{"formula": "tetragonal LiMgHg2", "sg": "P4/mmm", "xc": "phonons alone in r2SCAN, at 300 K", "r2SCAN electron mean free path at 300 K [nm]": 11.3}
{"formula": "rhombohedral Na2Cu2S2Br", "sg": "R-3m", "xc": "r2SCAN+rVV10", "ΔEf [eV per atom]": -0.95}